| Formula | Space group | System | Theory | Remark | Mean electron effective mass [m_e] |
|---|---|---|---|---|---|
| BeZnGe2N4 | Aem2 | - | DFT-PBEsol | - | 0.23 |
| La2PdZnO6 | R-3, #148 | - | DFT (r2SCAN) | - | 1.48 |
| CoTeI | P2_1/m, #11 | - | SCAN | doubtful | 0.75 |
| SnZrBr6 | C2/m, #12 | - | rev-vdW-DF2 | doubtful | 1.29 |
| Ge3SeTe2 | P3m1, #156 | - | WC | - | 0.27 |
| Mg2YBiO6 | R3, #146 | - | rSCAN | - | 0.54 |
| K2SrTa2O7 | I4/mmm | -1% uniaxial strain along [110] | DFT (r2SCAN) | - | 0.46 |
| LiAl2NbO6 | R3 | - | DFT-PBEsol | doubtful | 2.39 |